Computed values

Crystal; System; Method; Remark; Result
Si-C scission of SiF3-CF3 by F⁻ in water, modelling a low-k film before or after plasma exposure; associative pathway, 3 additional explicit waters, etchant concentration 1 mol/L; ωB97M-V/SMD//B3LYP-D4; this method missed its lab check; "electronic energy of adduct IM1 with respect to the separated reactants -153.7 kJ/mol; second-transition-state electronic energy ΔE measured from the isolated reactants (Si–O bond making) -145.3 kJ/mol; INT2 (adduct) electronic energy relative to infinitely separated reactants -182.8 kJ/mol; ΔEel(TS3, Si–C cleavage + H transfer) vs. separated reactants -53.5 kJ/mol; relative electronic energy of the product complex (separated reactants set to zero) -257.7 kJ/mol"
the aqueous cleavage of the Si-O bond of SiF3-OSiF3 (a cluster model of SiO2) by HF2⁻; 3 further explicit waters, etchant at 1 mol/L, associative path; ωB97M-V/SMD//B3LYP-D4; this method missed its lab check; "electronic energy of adduct IM1 with respect to the separated reactants -109.7 kJ/mol; SCF energy of TS2 relative to the separated reactants, Si-F bond making with H transfer -104.0 kJ/mol; ΔEel(TS3, Si–O cleavage + H transfer) vs. separated reactants -115.8 kJ/mol"